Calculated properties

PBEsol on HSE06 geometries run on MgO in Fm-3m, C on O's site, charge +2, spin 1, about C2v symmetry, nucleus: Mg with 5 O at 2.01 to 2.14 Å and 1 C at 2.29 Å, 2.29 Å from the atom with the most spin, mean of 2 alike (remark: this charge is never the stable one; the isotropic part lacks core polarization) finished: isotropic HFCC of magnesium-25 = -5.54 MHz, anisotropic ²⁵Mg hyperfine coupling constant b (A∥ = a + 2b) = -0.97 MHz
DD-PBE0 on HSE06 geometries run on α-quartz SiO2 in P3221, C on O's site next to Mg on Si's site, charge -1, spin 1/2, about C1 symmetry, nucleus: Mg with 3 O at 1.85 to 2.41 Å and 1 C at 2.06 Å, part of the defect, 2.06 Å from the atom with the most spin (remark: the isotropic part lacks core polarization) finished: isotropic HFCC of magnesium-25 = 8.96 MHz, anisotropic ²⁵Mg hyperfine coupling constant b (A∥ = a + 2b) = -0.33 MHz